Computed values

Cd1 Cl6 In1 Rb1 (P312) by PET-MAD-S 1.6+D3(BJ) (machine-learned potential) → GH 7.15 GPa, Young's modulus (Voigt–Reuss–Hill average) 18.95 GPa, c11 37.91 GPa, c12 20.22 GPa, c13 13.72 GPa, c33 15.58 GPa
Ni2 Pd3 Pt1 Si3 (Amm2) by r2SCAN → a 3.575 Å, lattice parameter b 10.55 Å, lattice parameter c 6.292 Å, crystal density 10.02 g/cc, average nearest-neighbor distance 2.360 Å, minimum first-shell distance around Pd 2.384 Å
F3 In2 P3 Sc2 (C2) by r2SCAN → volume 20.4 Å³/atom
C3 Nb2 Ru2 (C2/m), fixed Cr2Nb2C3 cell by r2SCAN → density of states within about 0.2 eV of the Fermi energy 0.449 states/eV per atom
TaCu2 (I4/mmm) by r2SCAN → theoretical E_gap 0.00 eV
21H-silicon carbide (P3m1) by DD-RSH-CAM → theoretical E_gap 2.77 eV; vs measured: SiC (α, P63mc): band gap 3.1 eV (300 K)
PtCuPTe2 (Cmc21) by OFR2 → theoretical E_gap 0.00 eV
Ga4 Ir3 Ni1 (Im-3m) by PET-OMat-S (machine-learned potential) (remark: without LO-TO splitting) → highest Γ-point phonon frequency 227 1/cm
In5 S4 Si1 (I4/m) by HSE06 (remark: doubtful: this method may have relaxed the cell to another structure than the given one) → density of states within about 0.2 eV of the Fermi energy 0.176 states/eV per atom
B1 Ga1 In2 N1 P3 (P1), (010) in-plane biaxial strain of +2% by PBEsol → volume 17.8 Å³/atom
Fe1 P2 Pt1 (P21/m) by PBEsol+DMFT → largest persistent d-electron local moment in the paramagnet 0.295 Bohr magnetons, largest instantaneous d-electron local moment 1.629 Bohr magnetons, ratio of the quasiparticle effective mass to the band mass 1.325
Au2 Ga4 In1 (C2/m) by PET-MAD-S 1.6 (machine-learned potential) → volume 19.6 Å³/atom